Computed values

crystal, space group, case, theory, remark, result
Fe3GaAl2, P4/mmm, -, r2SCAN, doubtful, density of states within about 0.2 eV of the Fermi level 0.908 states/eV per atom; spin polarisation near the Fermi level -19.22 %; largest spin moment on one atom 1.890 μB
(0 0 1) SrMg4Ag2 surface, P4_2/mnm, 9.1 Å film, SCAN+rVV10, -, density of states within about 0.2 eV of the Fermi level 0.331 states/eV per atom
CaIrSn3, I4mm, -, PBEsol, -, density of states within about 0.2 eV of the Fermi level 0.364 states/eV per atom; shear modulus (Hill average) 15.32 GPa; Young's modulus (Hill average) 43.15 GPa; elastic constant C11 112.8 GPa; elastic constant C12 46.26 GPa; elastic constant C13 69.02 GPa
Ti2WMoC4, R3m, -, LDA, -, density of states within about 0.2 eV of the Fermi level 0.359 states/eV per atom
(1 0 0) PtZn3 surface, I4/mmm, 7.5 Å film, r2SCAN, doubtful, density of states within about 0.2 eV of the Fermi level 0.238 states/eV per atom
(1 0 0) ScPt2Si2 surface, P4/nmm, 11.6 Å film, PBEsol, -, density of states within about 0.2 eV of the Fermi level 0.498 states/eV per atom
ScNbGe, -, "(001) slab, about 7 Å thick (on the ordered crystal's own axes)", BLYP, -, density of states within about 0.2 eV of the Fermi level 1.123 states/eV per atom
RhPt2Zn3, P4/mmm, -, vdW-DF3-opt2, -, density of states within about 0.2 eV of the Fermi level 0.226 states/eV per atom
Hf4TiN5, I4/m, "(001) surface, 8.9 Å film", vdW-DF3-opt2, -, density of states within about 0.2 eV of the Fermi level 0.446 states/eV per atom
TiAu2Al, P4/mmm, -, OFR2, -, density of states within about 0.2 eV of the Fermi level 0.496 states/eV per atom; mean Fermi velocity 5.763 10⁵ m/s; spin polarisation near the Fermi level 18.31 %; largest spin moment on one atom 0.784 μB
(0 1 0) Au2Zn3 surface, Fdd2, 13.2 Å film, r2SCAN, doubtful, density of states within about 0.2 eV of the Fermi level 0.258 states/eV per atom
(10-10) Mg3Y2Au4 surface, P-3m1, 4.1 Å film, MS0, -, density of states within about 0.2 eV of the Fermi level 0.545 states/eV per atom
(0001) Ni3Sn-type UPt3 surface, -, 7.4 Å film, HSE06, -, density of states within about 0.2 eV of the Fermi level 0.111 states/eV per atom; spin polarisation near the Fermi level 4.32 %; largest spin moment on one atom 1.922 μB
Rh2CuAl, Fm-3m, -, r²SCAN+D3(BJ), -, density of states within about 0.2 eV of the Fermi level 0.889 states/eV per atom; mean Fermi velocity 3.867 10⁵ m/s
YAu2In, P63/mmc, "(10-10) surface, 12.2 Å film", LDA, doubtful, density of states within about 0.2 eV of the Fermi level 0.556 states/eV per atom
Mg3Ir2RhGa3, P-62m, "(10-10) surface, 18.8 Å film", LDA, -, density of states within about 0.2 eV of the Fermi level 0.396 states/eV per atom
SnSb3Te6, Cm, "two-dimensional (2D) nanosheet, 1 layer", rVV10, -, density of states within about 0.2 eV of the Fermi level 0.442 states/eV per atom
Hf2CuGa, Fm-3m, -, r²SCAN-L, -, density of states within about 0.2 eV of the Fermi level 0.339 states/eV per atom; mean Fermi velocity 3.167 10⁵ m/s
LaSn, -, "(001) slab, about 13 Å thick", vdW-DF3-opt1, -, density of states within about 0.2 eV of the Fermi level 0.850 states/eV per atom
(11-20) TiPt3Si6 surface, P3m1, 5.7 Å film, r2SCAN, -, density of states within about 0.2 eV of the Fermi level 0.396 states/eV per atom
YPtZnAl2, I4mm, -, r2SCAN, -, density of states within about 0.2 eV of the Fermi level 0.460 states/eV per atom
Ca3Zn2As4, C2/m, -, PBEsol, -, density of states within about 0.2 eV of the Fermi level 0.147 states/eV per atom
TiHfTaSe6, Cm, "two-dimensional (2D) nanosheet, 1 layer", TASK, -, density of states within about 0.2 eV of the Fermi level 0.380 states/eV per atom
(11-20) La2AgIn3 surface, P3m1, 4.9 Å film, r2SCAN, -, density of states within about 0.2 eV of the Fermi level 1.006 states/eV per atom
(0001) Nb3Se4 surface, P6_3/m, 5.1 Å film, PBEsol, -, density of states within about 0.2 eV of the Fermi level 0.489 states/eV per atom
(1 1 0) Ti4TaRu5 surface, P4/mmm, 6.5 Å film, HSE06, doubtful, density of states within about 0.2 eV of the Fermi level 0.507 states/eV per atom
FeNi5, P4/mmm, "(101) surface, 11.9 Å film", r2SCAN, -, density of states within about 0.2 eV of the Fermi level 0.946 states/eV per atom; spin polarisation near the Fermi level -69.04 %; largest spin moment on one atom 3.161 μB
(0001) Fe3Pt surface, R-3m, 3.4 Å film, r2SCAN, -, density of states within about 0.2 eV of the Fermi level 0.542 states/eV per atom; spin polarisation near the Fermi level -40.49 %; largest spin moment on one atom 3.171 μB
PbFCl-type CeOCl, -, -, LDA, -, density of states within about 0.2 eV of the Fermi level 3.217 states/eV per atom; spin polarisation near the Fermi level 97.78 %; largest spin moment on one atom 0.911 μB
(1 0 0) BaSr2Pd2 surface, Cmc2_1, 4.5 Å film, r2SCAN, -, density of states within about 0.2 eV of the Fermi level 0.759 states/eV per atom
(10-10) ZrRh3Ge2 surface, P6_3/mmc, 11.0 Å film, r²SCAN+SOC, -, density of states within about 0.2 eV of the Fermi level 0.424 states/eV per atom
MnRuCoSn, F-43m, -, r2SCAN, -, density of states within about 0.2 eV of the Fermi level 0.671 states/eV per atom; mean Fermi velocity 2.410 10⁵ m/s; spin polarisation near the Fermi level 23.68 %; shear modulus (Hill average) 83.15 GPa; Young's modulus (Hill average) 214.1 GPa; elastic constant C11 239.8 GPa